compound & space group & system & functional & remark & result \\
\hline
L21 AlCu2Ti & - & silver substitutional on aluminum, 1 out of 8 & HSE06 & - & density of states within about 0.4 eV of the Fermi energy 0.284 states/eV per atom \\
Ca6IrPdSr2 & #225 & neutral iridium-on-calcium antisite defect, 40-atom simulation cell & HSE06 & - & density of states within about 0.4 eV of the Fermi energy 0.591 states/eV per atom \\
AgBa2IrN & #123 & phosphorus substitutional on nitrogen, 1 out of 6 & HSE06 & - & density of states within about 0.4 eV of the Fermi energy 0.343 states/eV per atom \\
MnSe & #166 & - & WC & not the ground state & density of states within about 0.4 eV of the Fermi energy 0.667 states/eV per atom; spin polarisation near the Fermi level -3.99 %; highest spin moment of any atom 4.139 μ_B \\
Ba2Ir3O9 & I23 & - & HSE06 & - & density of states within about 0.4 eV of the Fermi energy 0.343 states/eV per atom \\
Ag3Sc2 & #139 & neutral nitrogen interstitial, 25-atom simulation cell & PBEsol & - & density of states within about 0.4 eV of the Fermi energy 0.640 states/eV per atom \\
C5NbTa2V2 & #166 & - & rev-vdW-DF2 & doubtful: the cells may differ in a second way, such as a distortion that only some of them made, so their differences needn't come from the stated change & density of states within about 0.4 eV of the Fermi energy 0.426 states/eV per atom \\
Ca4Nb4Sn3Ge & Amm2 & - & PBEsol & - & density of states within about 0.4 eV of the Fermi energy 0.610 states/eV per atom; ω_max(Γ) of the simulation cell 239.7 cm⁻¹; excess enthalpy over a mechanical mixture of I4/mmm CaNbGe and I4/mmm CaNbSn 9.259 meV/atom \\
Al2BaGa2Sr & #99 & - & PBEsol & - & density of states within about 0.4 eV of the Fermi energy 0.350 states/eV per atom \\
NbS6Se2W3 & #44 & neutral vacancy on the tungsten sublattice (next to 3 S and 3 Se), 24-atom simulation cell & rev-vdW-DF2 & - & density of states within about 0.4 eV of the Fermi energy 0.396 states/eV per atom \\
Al4Cu & #139 & germanium substitutional on aluminum (next to 8 Al and 4 Cu), Ge doping level: 12.5% & PBEsol & - & density of states within about 0.4 eV of the Fermi energy 0.347 states/eV per atom \\
Ta4Ru & C2/m & - & r2SCAN & - & density of states within about 0.4 eV of the Fermi energy 0.633 states/eV per atom \\
AlIn3La12 & #123 & yttrium substitutional on lanthanum (site 3 of 5), 1 out of 24 & PBEsol & - & density of states within about 0.4 eV of the Fermi energy 1.207 states/eV per atom \\
HfV4Zr & #216 & neutral vacancy on the hafnium sublattice, 24-atom simulation cell & LDA & - & density of states within about 0.4 eV of the Fermi energy 1.466 states/eV per atom \\
L12 PtNi3 & Pm-3m & Ir substituting for Ni, 1 in 24 & r2SCAN & - & density of states within about 0.4 eV of the Fermi energy 1.139 states/eV per atom; spin polarisation near the Fermi level -66.65 %; highest spin moment of any atom 0.903 μ_B \\
Co2Fe3Ni4Pt3 & #25 & - & GAM & - & density of states within about 0.4 eV of the Fermi energy 0.775 states/eV per atom; spin polarisation near the Fermi level -62.13 %; highest spin moment of any atom 3.215 μ_B \\